KCaBiI6 (P312), +0.8% biaxial strain in the (0001) plane; MACE-MPA-0 (machine-learned potential); volume: 49 Å³/atom
Y2HfC3 (I4/mmm); revTPSS; volume: 15 Å³/atom
IrSi2 (I4/mcm); r2SCAN+rVV10; volume: 14 Å³/atom
MgHg5Se4Te2 (P3m1), +2% biaxial strain in the (0001) plane; LDA; volume: 30 Å³/atom
Sr2CaIn3Bi6 (C2/m); PET-MAD-S 1.6 (machine-learned potential); volume: 31 Å³/atom
Sc2AlN3 (Immm); HSE06; volume: 10 Å³/atom
Ga5AlN4As2 (P3m1); PBEsol; volume: 14 Å³/atom
Mn3Co4Ge (I4/mmm); HISS (remark: doubtful); volume: 14 Å³/atom
TiAs2O6H2 (P-3); LDA; volume: 11 Å³/atom
ScAuS2 (R3m); HSE06; volume: 21 Å³/atom
GaBP2 (P-4m2), -1.2% biaxial strain in the (110) plane; rSCAN; volume: 15 Å³/atom
HfGeSi2O8 (Immm); r2SCAN; volume: 9 Å³/atom
RbKNb2O6 (R3m); r2SCAN+D3(BJ)-ATM; volume: 13 Å³/atom
TiSiC2 (R3m), +0.5% uniaxial strain along [0001]; WC; volume: 12 Å³/atom
YAuSe2 (C2/m); rev-vdW-DF2; volume: 30 Å³/atom
LiOsF6 (R-3); PET-OMat-S (machine-learned potential); volume: 14 Å³/atom